Calculated properties

In₂Au₄Rb [I4/mcm, No. 140], -0.8% uniaxial strain along [001] by DFT-PBEsol → electronic density of states near the Fermi level (within about 0.4 eV) 0.358 states/eV per atom, ΔE vs. the undeformed cell 0.678 meV/atom, uniaxial stress σ (positive in tension) -1.169 GPa
Mo₃Nb₂ZrN₆ [P3m1, No. 156] by DFT-PBEsol → electronic density of states near the Fermi level (within about 0.4 eV) 0.375 states/eV per atom
IrCo₂Mn₃Ge₆ [Cmmm, No. 65] by optB88-vdW → electronic density of states near the Fermi level (within about 0.4 eV) 0.626 states/eV per atom, spin polarization near the Fermi level 3.59 %, highest spin magnetic moment among all atomic sites 1.904 μB
Mo₃Ag [R3̄m, No. 166], on the lattice of CoMo3 by DFT-PBE → electronic density of states near the Fermi level (within about 0.4 eV) 1.054 states/eV per atom
WMo₂N₃ [Cmc2₁, No. 36], on the lattice of Mo2CrN3 by DFT-PBEsol → electronic density of states near the Fermi level (within about 0.4 eV) 0.403 states/eV per atom
Cu₃Sr₂O₄Br₂ [I4/mmm, No. 139], +1% uniaxial strain along [001] by vdW-DF → electronic density of states near the Fermi level (within about 0.4 eV) 0.305 states/eV per atom, highest spin magnetic moment among all atomic sites 0.000 μB
Cu₃Ca₂Ba₂HgO₈ [P4/mmm, No. 123], +2.4% uniaxial strain along [100] by DFT (r2SCAN) (remark: doubtful) → electronic density of states near the Fermi level (within about 0.4 eV) 0.144 states/eV per atom
Al3V3N8 [P-6] by DFT-PBE (remark: doubtful) → electronic density of states near the Fermi level (within about 0.4 eV) 0.174 states/eV per atom